First-principles data

Within HSE06, orthorhombic ScRh6Ga5 (No. 65) (remark: doubtful: it includes the strain energy of another functional's geometry) is found to have a ΔH_f of -1.05 eV per atom.
tetragonal Rh4Cu5 (No. 139) was studied in SOGGA (remark: doubtful: it includes the strain energy of another functional's geometry), where its ΔH_f equals 0.09 eV per atom.